Calculated properties

r2SCAN+rVV10 gives the band of the Hf-N stretch of N bonded to two C and Hf (mixed with the rock of CH3 bonded to N; symmetric N-C stretch of CH3 bonded to N; the higher in wavenumber of 2 such; one mode per cell) at the reacting site before the step O-Hf(C5H5)(NMe2)2* → O-HfH(C5H5)(NMe2)* + MeN=CH2 (earlier: HfCp(NMe2)3 binds at O-H and loses NMe2 as HNMe2) on α-cristobalite SiO2(101) surface with 4.9 single silanol groups per nm² (1.6 nm² cell) (remark: not checked against measurements) an infrared intensity (per cell, field normal to the surface) of 0.1 km/mol.

HSE06-D3(BJ)//r2SCAN+rVV10 gives the reaction Zn(C2H5)2(g) → ZnC2H5* + C2H5* (dissociative adsorption; ZnC2H5 goes to the N rest atom and C2H5 to the Ga adatom) at an adatom and the nearest rest atom (bare Ga and bare N) on 2×2 Ga adatom structure of clean GaN(000-1) (1.05 nm² cell) (remark: not checked against measurements) a reaction energy (from the separated reactants to the product) of -4.01 eV.

r2SCAN+rVV10//rev-vdW-DF2 predicts that the dissociation of adsorbed N2H4 into adsorbed NH2NH and H on C6H6-precovered Mo(110) (1.7 C6H6 per nm²) (1.75 nm² cell) (remark: the same calculation in rev-vdW-DF2 missed its lab check on clean surfaces' barriers; the clean surface's cell may differ in width) has an energy of the transition state less that on the clean surface, both relative to the gas of 0.30 eV.

r²SCAN gives a Ga atom (bonded to 4 O; to 5 O without the defect; 2.19 Å from the defect) at an O vacancy holding two H (charge +2; as one H on metal and a hydroxyl; the missing O was bonded to 2 Ga and 1 Zn; nearest metals Ga at 1.9 Å, Ga at 2.2 Å, Zn at 2.6 Å, Ga at 3.0 Å and Ga at 3.6 Å) in a-InGaZnO (In:Ga:Zn = 1:4:1) (remark: such values missed their lab check; a learned potential made the glass) a quadrupole coupling C_Q of ⁷¹Ga of -32.7 MHz and a field-gradient asymmetry η of 0.69.

DD-PBE0 on r2SCAN geometries gives an extra Ni atom in organosilicate glass (SiCOH) with one methyl group to three Si (charge 0, mean over cells) (remark: not checked against measurements; the glass is a bond-switching model; an electronic state is unsure) a barrier to migrate 10 Å from its lowest site of 1.21 eV.

PBEsol ΔSCF on r2SCAN+rVV10 geometries predicts that a Si atom (in SiH3; bonded to 3 H, and to Si of the surface) of reacted Si2H6 (split into SiH3 (on Si) and SiH3 (on Ge)) on Si0.5Ge0.5(100)-p(2×2) (clean, asymmetric-dimer model) (coverage 0.82 per nm²) (remark: its lab check passed, but had no case like this; one random arrangement of the alloy; other products may be lower) has a core-level Si 2p3/2 binding energy (from the vacuum level of the adsorbate-free surface, calibrated to one measured line) of 104.77 eV and a core-level Si 2p3/2 binding-energy shift (relative to the substrate's own line) of 0.48 eV.

DD-PBE0 on HSE06 geometries predicts that Ga at the Al position neighboring N at the O position in alpha-aluminium oxide in No. 167 (charge +2, spin 1/2, about C1 symmetry, nucleus: Al with 6 O at 1.84 to 2.04 Å, 2.88 Å from the atom with the most spin) has a quadrupole coupling eQVzz/h of ²⁷Al of 6.37 MHz and a net spin on the atom (in its Voronoi cell) of 0.008 electrons.

HSE06 ΔSCF on r2SCAN geometries predicts that an In atom (with a share of the trapped electrons; neighbours O at 2.15, 2.17 and 2.26 Å; nearest metal Zn at 2.52 Å; 2.68 Å from the defect) at interstitial H (charge -1; as a hydroxyl; nearest metals In at 2.4 Å, In at 2.7 Å, In at 2.7 Å, In at 3.0 Å and Ga at 3.2 Å) in a-InGaZnO (In:Ga:Zn = 3:1:1) (remark: not checked against measurements; a learned potential made the glass; the structure isn't a minimum in HSE06; it may ionize in a larger cell; metals trap two of the electrons, and in HSE06 such forms are almost never as stable as charge +1; without the cell's charged background, about 0.2 eV higher per unit of positive charge) has a core-level In 3d binding-energy shift (relative to its element's mean in the defect-free film) of -0.40 eV.

r²SCAN gives Ge at the Ti position in anatase (titania) (remark: this charge state isn't settled) a distance from the Ge atom to its nearest neighbour, O (charge +2) of 1.80 Å and a displacement of the Ge atom from the lattice site (charge +2) of 0.23 Å.

r²SCAN predicts that an additional B atom in a-Ta36Si14N50 (in one cell, at the most stable site, with nearby atoms Ta 2.15, Ta 2.16, Ta 2.17, Ta 2.17, Ta 2.21, Ta 2.22 Å away) (remark: a most stable site has a host atom moved to another place, and a lower one may have been missed; a learned potential made the glass) has a Bader charge of B of -1.78 e, a rough partial volume of B of 10.3 Å³ and a largest displacement of a host atom (one of N) of 2.89 Å.

HSE06 on r2SCAN geometries gives an In atom (bonded to 4 O and 1 H; to 5 O without the defect; 1.96 Å from the defect) at interstitial H (charge -1; as H on metal; nearest metals In at 1.9 Å, In at 2.0 Å, In at 2.9 Å, In at 3.3 Å and In at 3.4 Å) in amorphous In2O3 (a-In2O3) (remark: such values missed their lab check, which had only other elements; a learned potential made the glass; the structure isn't a minimum in HSE06; usually not the lowest form at this charge; the sign means little, as η is near 1) a quadrupole coupling C_Q of ¹¹⁵In of 229 MHz.

HSE06 on r2SCAN geometries predicts that a Zn atom (bonded to 4 O; 2.49 Å from the defect) at an O vacancy holding two H (charge +2; as one H on metal and a hydroxyl; the missing O was bonded to 2 Ga and 1 Zn; nearest metals Ga at 1.8 Å, Ga at 2.1 Å, Zn at 2.5 Å, Ga at 2.9 Å and Ga at 3.1 Å) in amorphous Ga-Zn-O with Ga:Zn = 5:1 (remark: such values missed their lab check; a learned potential made the glass) has a quadrupole coupling C_Q of ⁶⁷Zn of 41.6 MHz.

r2SCAN+rVV10//rev-vdW-DF2 gives *SiH4 + *I → *SiH3 + *HI on tetragonal MoSi2(112), Si-terminated, with 5.6 I/nm² preadsorbed (1.24 nm² cell) (remark: the same calculation in rev-vdW-DF2 missed its lab check on clean surfaces' barriers; the surface itself rearranges; the search may have missed a lower arrangement of the layer) a reverse activation barrier from the separately adsorbed products of 1.04 eV and an energy of the transition state less that on the clean surface, both relative to the gas of 1.42 eV.

HSE06 on r2SCAN geometries predicts that heavily silicon-doped BP (F-43m, 2.7×10²¹ dopant atoms/cm³ on 6.25% of the boron sites) (periodic array of neutral dopants, at the undoped r2SCAN lattice, no spin-orbit coupling) (remark: this method missed its lab check) has a calculated change in the band gap (undoped host with as many electrons in jellium) of -0.070 eV, an optical effective mass (undoped host with as many electrons in jellium) of 0.426 m_e and a unscreened plasma energy (undoped host with as many electrons in jellium) of 2.95 eV.

ωB97M(2) with measured sublimation enthalpies predicts that the reaction Cu(acac)2(g) + 2 Al(CH3)3(g) → Cu(s) + 2 Al(acac)(CH3)2(g) + 2 CH3(g) (acac: acetylacetonate) (remark: the same calculation in ωB97M-V missed its lab check) has a reaction enthalpy at 298 K of -1.70 eV.

LDA gives a sliding vdW homobilayer of GaS (0° twist, initial stacking AbbA BccB, final stacking AbbA CaaC) (at -2% biaxial strain, sites lettered from the bottom, anions in capitals) (remark: the same calculation in r2SCAN+rVV10 missed its lab check) a width of a shear domain wall (Frenkel-Kontorova model) of 4.67 nm.

HSE06 gives Sn on Hf's site next to Ti on Hf's site in monoclinic HfO2 in P21/c (charge +1, spin 1/2, about C1 symmetry, nucleus: O with 3 Hf at 2.15 to 2.24 Å and 1 Ti at 2.24 Å, 2.83 Å from the atom with the most spin) an isotropic ¹⁷O hyperfine coupling a of -4.19 MHz, an axial ¹⁷O hyperfine coupling b (A∥ = a + 2b) of -3.58 MHz, a quadrupole coupling eQVzz/h of ¹⁷O of -1.67 MHz, a field-gradient asymmetry η of 0.57, a net spin on the atom (in its Voronoi cell) of 0.018 electrons and a net s spin on the atom (in its PAW sphere) of 0.001 electrons.

G0W0@ωB97X-D3(BJ)//ωB97X-D3(BJ) gives gaseous ReO3Cl (name: chlorotrioxorhenium) (remark: not checked against measurements) a binding energy of occupied level 1 (counted from the highest, with levels of like energy grouped) of 12.4 eV, a binding energy of occupied level 2 (counted from the highest, with levels of like energy grouped) of 12.6 eV, a binding energy of occupied level 3 (counted from the highest, with levels of like energy grouped) of 13.3 eV, a binding energy of occupied level 4 (counted from the highest, with levels of like energy grouped) of 13.3 eV, a binding energy of occupied level 5 (counted from the highest, with levels of like energy grouped) of 14.9 eV and a binding energy of occupied level 6 (counted from the highest, with levels of like energy grouped) of 15.9 eV.

r2SCAN-D4/SMD//B3LYP-D4 gives the cleavage of the Ta–O bond by HF in water for the TaO(OH)2-OTaO(OH)2 cluster model of Ta2O5 (6 further explicit waters, etchant at 1 mol/L, a path on which the metal first binds the new group) (remark: this method missed its lab check; includes the metal's uptake of water; the metal may hold too few waters; forms with a further bridge, which can be much lower, were left out) a Gibbs energy of the product complex relative to the separated reactants (25 °C) of -102.9 kJ/mol.

rev-vdW-DF2 predicts that the reaction iPr-dad* → 2 CH3CH(CH3)NCH* on Al-terminated NiAl(100) (iPr-dad: 1,4-diisopropyl-1,4-diazabutadiene) (remark: this method missed its lab check) has an activation barrier from the adsorbed reactant of 0.81 eV and an energy of the transition state relative to the gas-phase reactant of -3.35 eV.

r2SCAN+rVV10 gives one H atom on free-standing monolayer h-BN with a six-atom hole (one ring) (remark: barely checked against measurements) a binding energy (at its deepest site, against the free atom, positive if bound) of 3.71 eV, an energy relative to ½ H2 (at its deepest site) of -1.39 eV and an energy relative to an adatom on the pristine sheet (at its deepest site) of -3.64 eV.

ωB97X-D3(BJ) gives the gas-phase silyl-transfer TS leading from the reactants BBr3 and SiH2Cl2 to the products BBr2SiHCl2 and HBr (singlet path) a B-Br distance (breaking bond) of 2.33 Å, a B-Br Mayer bond order (breaking bond) of 0.62, a H-Si distance (breaking bond) of 2.00 Å, a H-Si Mayer bond order (breaking bond) of 0.17, a B-Si distance (forming bond) of 2.08 Å and a B-Si Mayer bond order (forming bond) of 0.72.

r²SCAN gives Li at the Ga position in corundum-type gallia (remark: the spin is unsure) a unpaired electrons (charge +2) of 2, a unpaired electrons (charge 0) of 0.0, a unpaired electrons (charge -1) of 1, a unpaired electrons (charge -2) of 0.0 and a local moment on the Li atom (charge +2, in its PAW sphere) of 0.01 μB.

one-shot HSE06 on r2SCAN+rVV10 orbitals and geometries gives a substrate-free ZrO2 film with a thickness of 6 cation layers, cut parallel to the (010) plane of the polar Pca21 crystal (polar axis c, 2×1 cell, bare, doped with 1 Ti for Zr per 54 Å² cell, dopants in the outermost cation layer) (remark: not checked against measurements) a solution energy (taking up rutile TiO2 and giving off monoclinic ZrO2) of -0.500 eV per Ti.

r2SCAN-D4/SMD//B3LYP-D4 gives the oxidation of the Ge-Ge bond in the GeH(OH)2-GeH3 cluster (a model for germanium) by H2O2 in the presence of HCl in aqueous medium (3 further explicit waters, etchant at 1 mol/L, its parts already together, multistep oxidation) (remark: this method missed its lab check; the change with temperature is unreliable; B3LYP-D4 and ωB97M-V disagree, so the saddle may be misplaced; ωB97M-V's barriers for Ge and SiGe are far above those from measured etch rates) a log10 of the Eyring rate per bond in s⁻¹ (80 °C, 1 mol/L of preassociated etchant) of 0.5.

TASK on r2SCAN+rVV10 geometries predicts that a shorted capacitor of wurtzite Al0.67Sc0.33N (0001) between Mo(110) electrodes (8 cation planes thick, ordered alloy with zigzag chains of the rarer cation, bcc Mo strained to fit the film, abrupt single-domain model, with 1/3 N added for each outermost cation at its top interface, at the top electrode) (remark: the same calculation in r2SCAN+rVV10 missed its lab check; an electrode reconstructed; includes any change in the interface's bonding) has a change in the electron barrier on polarization switching (pointing away from the electrode minus toward it) of -0.40 eV.

r²SCAN gives an additional He atom in a-TaN (in one cell, at the highest saddle of the easiest endless path, with nearby atoms N 1.92, Ta 1.93, N 1.94, Ta 2.02, Ta 2.05, N 2.13 Å away, without zero-point energy) (remark: not checked against measurements; the chain of hops may not join up in DFT; for H in metallic glasses such barriers are mostly above the measured ones; a learned potential made the glass) an activation energy of permeation (per atom, from He gas) of 4.44 eV and an activation energy of diffusion of 3.88 eV.

r2SCAN on HSE06 geometries gives Cl at the O position neighboring Ta at the Zr position in monoclinic zirconium oxide (charge +1, spin 1/2, on the O site with 3 Zr at a mean 2.09 Å, about C1 symmetry, nucleus: Zr with 7 O at 2.05 to 2.26 Å, 3.49 Å from the atom with the most spin) a net spin on the atom (in its Voronoi cell) of 0.011 electrons.

r2SCAN+rVV10//rev-vdW-DF2 gives the reaction Hf(NH)F3* → Hf(NH)F2* + F* on Hf/N-terminated HfN(100) (remark: this method puts whole depositions too far uphill) a reaction energy (each species adsorbed separately) of 0.77 eV.

binary-encounter-Bethe (BEB) theory on Hartree-Fock orbitals with an ωB97M-V threshold predicts that gaseous Si(OMe)2(OEt) (name: ethoxodimethoxosilicon) (remark: this method missed its lab check) has a peak total electron-impact ionization cross section of 17.7 Å².

PBEsol ΔSCF on r2SCAN geometries predicts that Hf at the Si position neighboring Hf at the Si position in beta-trisilicon tetranitride (charge -2, atom: Hf with 5 N at 1.99 to 2.90 Å, part of the defect) (remark: such values missed their lab check, which had only other elements; the frozen core may make Hf's shifts 10 to 20% too large) has a core-level Hf 4f binding-energy shift (relative to Hf on Si's site at charge 0) of -1.95 eV.

harmonic transition-state theory on optB88-vdW//rev-vdW-DF2 predicts that the reaction (Cp)* → CHCHCHCHCH* on Ir(100) (remark: the same calculation in rev-vdW-DF2 missed its lab check on barriers) has a log10 of the forward rate constant in s⁻¹ (200 °C) of 2.6, a log10 of the forward rate constant in s⁻¹ (300 °C) of 4.3, a log10 of the forward rate constant in s⁻¹ (400 °C) of 5.6 and a log10 of the backward rate constant in s⁻¹ (300 °C) of 7.4.